Simulation summary

Al4 S1 Se3 (P3m1) was studied in PET-MAD-S 1.6+D3(BJ) (machine-learned potential) (remark: without LO-TO splitting), where its highest zone-center phonon equals 449 cm⁻¹.